DFT results

gaseous MoO2Cl(NMe3), name: chlorodioxo(trimethylamine)molybdenum by ωB97M-V//ωB97X-D3(BJ) (remark: not checked against measurements) → adiabatic ionization energy 7.16 eV
gaseous ZnCl(OiPr), name: chloro(isopropoxo)zinc by B2GP-PLYP-D3(BJ)//ωB97X-D3(BJ) (remark: not checked against measurements; the ion is at best metastable) → adiabatic ionization energy 9.48 eV